We ran r2SCAN+U on the random-alloy phase of ZnCr$_{0.5}$Fe$_{1.5}$O$_{4}$ (No. 227) and found that its formation energy per atom is -1.84 eV atom⁻¹. When the (110) BaCu$_{4}$FeLa$_{4}$O$_{13}$ surface (No. 83) (terminated by a half-occupied layer of BaFeO over O) is calculated with r2SCAN meta-GGA, the outward displacement of the outermost Ba atoms relative to the slab centre is -0.33 Å, the outward displacement of the outermost Fe atoms relative to the slab centre is -0.22 Å and the outward displacement of the outermost O atoms relative to the slab centre is 0.69 Å. We ran RPA+ on r2SCAN's orbitals on Pd hopping between interstitial positions in zinc-blende indium phosphide (neutral) and found that its ΔE$_{m}$ for three-dimensional migration is 0.54 eV. We ran r2SCAN meta-GGA on the (010) C$_{2}$Ti$_{3}$V surface (No. 74) (terminated by Ti over TiVC$_{2}$) and found that its on-site magnetic moment μ of the outermost V atoms is 0.46 μ_B. When the (110) ordered InAs$_{0.75}$P$_{0.25}$ surface (No. 215) (terminated by In$_{2}$As$_{2}$ over In$_{2}$AsP, from the bulk band edges) is calculated with HSE06 hybrid DFT, the E$_{vac}$ − E$_{CBM}$ is 4.64 eV. We ran r2SCAN with HSE06 band edges on the point defect V$_{\mathrm{Sr}}$ in double perovskite InO$_{6}$Sr$_{2}$Ta and found that its N$_{unpaired}$ (q = +2) is 2, its N$_{unpaired}$ (q = +1) is 1, its N$_{unpaired}$ (q = 0) is 0.00, its N$_{unpaired}$ (q = -1) is 1 and its N$_{unpaired}$ (q = -2) is 0.00. When the (100) Ba$_{3}$F$_{3}$N surface (No. 11) (terminated by F over Ba, from the bulk band edges) is calculated with HSE06 hybrid DFT, the ionization potential (IP) is 2.72 eV. When the (101) Ba$_{2}$Bi$_{3}$ surface (No. 71) (terminated by Bi over Ba) is calculated with r2SCAN+rVV10, the work function φ is 3.29 eV. When the (001) PSbSr$_{3}$ surface (No. 62) (terminated by 2 Sr over Sr) is calculated with r2SCAN+rVV10, the specific surface energy is 0.71 J/m². We ran r2SCAN meta-GGA on the (010) surface of CsN3O4 (Pca21) (ending in Cs over O, O and N) and found that its E − E$_{VBM}$ of occupied surface states is 0.31 eV, its empty surface state depth below E$_{C}$ is 0.33 eV and its tensile surface stress τ averaged over in-plane directions is 0.0 N/m. We ran HSE06 hybrid DFT on the (100) Bi$_{2}$Fe$_{4}$O$_{9}$ surface (No. 55) (terminated by Bi over FeO, from the bulk band edges) and found that its ionization potential (IP) is 5.55 eV. When the point defect V$_{\mathrm{Se}}$ in Cd$_{2}$SSe$_{2}$Zn (No. 36) is calculated with r2SCAN+rVV10 with HSE06 band edges, the transition level ε(+2/0) measured from the VBM is 0.87 eV and the transition level ε(+2/0) measured down from the CBM is 1.16 eV. We ran r2SCAN+rVV10 on MoTe$_{6}$V$_{2}$ (No. 12) and found that its interlayer d-spacing of the bulk is 6.56 Å and its minimum interlayer atom–atom distance is 3.65 Å. When the (1-10) surface of V8O15 (P-1) (ending in half a plane of O over half a plane of V, 2 O, V, half a plane of O and O) is calculated with r2SCAN meta-GGA, the on-site magnetic moment μ of the outermost V atoms is 0.52 μ_B. We ran r2SCAN with HSE06 band edges on O vacancy in Ba2MgC6O6N6 (R-3) (remark: further charges may be stable) and found that its N$_{unpaired}$ (q = +2) is 0.00, its N$_{unpaired}$ (q = +1) is 1, its N$_{unpaired}$ (q = 0) is 0.00 and its N$_{unpaired}$ (q = -1) is 1. When the (13-44) LiS$_{2}$Sb surface (No. 148) (terminated by 0.333333 Li (out of LiS2Sb) over Li0.666667SbS2 (out of LiS2Sb) and LiS2Sb, from the bulk band edges) is calculated with HSE06 hybrid DFT, the ionization potential (IP) is 5.54 eV.